cyclo[C(CH3)N(CH3)SiHN(CH3)] adsorbed on Ni(111) by rev-vdW-DF2 (remark: some starts fell apart, so it may be short-lived) → smallest bond length between C of the adsorbate and Ni of the surface 2.10 angstrom, smallest bond length between N of the adsorbate and Ni of the surface 2.00 angstrom, smallest bond length between Si of the adsorbate and Ni of the surface 2.18 angstrom, adsorbate C–C bond length 1.50 angstrom, longest C–N bond in the adsorbed species 1.46 angstrom, longest N–Si bond in the adsorbed species 1.98 angstrom